bare Ru(0001), full inhibitor layer of ethanethiol (bound by EtSH → C2H5S* + ½ H2), 1.57 nm² cell, 6.3 molecules per nm²
functional: r²SCAN+rVV10
mean d_S-Ru at the adsorbate-surface interface: 2.36 Å
mean qB of the largest adsorbed fragment of each molecule: -0.34 e
change in cell dipole moment relative to the uninhibited surface, positive with the positive end outward: 1.90 e Å